Q: What does rev-vdW-DF2 with HSE06 band edges give for Ge_Mo in alpha-MoTe2 (using elemental reference phases for the atomic chemical potentials) (remark: not checked against measurements)?
A: The formation energy with the Fermi level at midgap is 2.80 eV and the favored charge state for the Fermi level at the gap center is -1 e.

Task: estimate the rev-vdW-DF2 with HSE06 band edges result for Rh_Ga in alpha-Ga2O3 (using elemental reference phases for the atomic chemical potentials) (remark: not checked against measurements).
Answer: formation energy with the Fermi level at midgap 3.24 eV and favored charge state for the Fermi level at the gap center 0.00 e

Task: estimate the hybrid DFT (HSE06) result for Si on S's site in Ge4SeS3 [P-1] (an ordered alloy, on the 2i site with 3 Ge neighbours at a mean 2.44 Å, with the pure elements as reservoirs) (remark: not checked against measurements).
Answer: formation energy with the Fermi level at midgap 2.37 eV, favored charge state for the Fermi level at the gap center -2 e, formation energy in the +4 charge state with the Fermi level at the valence band maximum 1.72 eV, formation energy in the +2 charge state with the Fermi level at the valence band maximum 1.94 eV, formation energy in the +1 charge state with the Fermi level at the valence band maximum 2.27 eV and formation energy in the 0 charge state with the Fermi level at the valence band maximum 2.63 eV

Task: estimate the hybrid DFT (HSE06) result for Pt on Sr's site in Aurivillius-phase SrBi2Ta2O9 [Cmc21] (with the pure elements as reservoirs) (remark: a hybrid suits this metal reservoir poorly; not checked against measurements).
Answer: formation energy with the Fermi level at midgap 7.70 eV, favored charge state for the Fermi level at the gap center 0.00 e, formation energy in the +2 charge state with the Fermi level at the valence band maximum 5.03 eV, formation energy in the 0 charge state with the Fermi level at the valence band maximum 7.70 eV and formation energy in the -2 charge state with the Fermi level at the valence band maximum 13.73 eV

Task: estimate the rev-vdW-DF2 with HSE06 band edges result for Ca_Pb in B1 PbSe (using elemental reference phases for the atomic chemical potentials) (remark: not checked against measurements).
Answer: formation energy with the Fermi level at midgap -2.98 eV and favored charge state for the Fermi level at the gap center 0.00 e

Task: estimate the hybrid DFT (HSE06) result for Pd on La's site in rhombohedral LaAlO3 [R-3c] (with the pure elements as reservoirs) (remark: a hybrid suits this metal reservoir poorly; not checked against measurements).
Answer: formation energy with the Fermi level at midgap 9.20 eV, favored charge state for the Fermi level at the gap center -2 e, formation energy in the +1 charge state with the Fermi level at the valence band maximum 9.70 eV, formation energy in the 0 charge state with the Fermi level at the valence band maximum 10.51 eV, formation energy in the -1 charge state with the Fermi level at the valence band maximum 12.30 eV and formation energy in the -2 charge state with the Fermi level at the valence band maximum 14.68 eV

Task: estimate the hybrid DFT (HSE06) result for Ni_i in ordered AlSb0.5As0.5 [P-4m2] (ordered structure, atoms exchanged with the bulk elements) (remark: a lower state may be missing; a hybrid suits this metal reservoir poorly; not checked against measurements).
Answer: formation energy with the Fermi level at midgap 0.89 eV, favored charge state for the Fermi level at the gap center 0.00 e, formation energy in the +1 charge state with the Fermi level at the valence band maximum 0.42 eV and formation energy in the 0 charge state with the Fermi level at the valence band maximum 0.89 eV

Task: estimate the hybrid DFT (HSE06) result for Ba on B's site in cubic BAs [F-43m] (with the pure elements as reservoirs) (remark: not checked against measurements).
Answer: formation energy with the Fermi level at midgap 7.31 eV, favored charge state for the Fermi level at the gap center 0.00 e, formation energy in the 0 charge state with the Fermi level at the valence band maximum 7.31 eV and formation energy in the -1 charge state with the Fermi level at the valence band maximum 8.29 eV

Task: estimate the r2SCAN+rVV10 with HSE06 band edges result for F_Te in zinc blende CdTe [F-43m] (using elemental reference phases for the atomic chemical potentials) (remark: not checked against measurements).
Answer: formation energy with the Fermi level at midgap -1.41 eV and favored charge state for the Fermi level at the gap center 1 e

Q: What does r2SCAN+rVV10 with HSE06 band edges give for B_Te in ordered Mg0.75Cd0.25Te [P-43m] (ordered structure, atoms exchanged with the bulk elements) (remark: not checked against measurements)?
A: The formation energy with the Fermi level at midgap is 5.94 eV and the favored charge state for the Fermi level at the gap center is -1 e.

Q: What does hybrid DFT (HSE06) give for N_As in ordered AlSb0.125As0.875 [F-43m] (ordered alloy, 24g, 4 Al first neighbours averaging 2.47 Å, elemental-reservoir limit with zero chemical potential offsets) (remark: not checked against measurements)?
A: The formation energy with the Fermi level at midgap is 0.63 eV, the favored charge state for the Fermi level at the gap center is 0.00 e and the formation energy in the 0 charge state with the Fermi level at the valence band maximum is 0.63 eV.

Task: estimate the r2SCAN+rVV10 with HSE06 band edges result for Ag_As in As2Se3 [C2/m] (at the 4i position with 6 Se nearest neighbours, average bond length 2.68 Å, with elemental reservoirs) (remark: not checked against measurements).
Answer: formation energy with the Fermi level at midgap 0.53 eV and favored charge state for the Fermi level at the gap center -2 e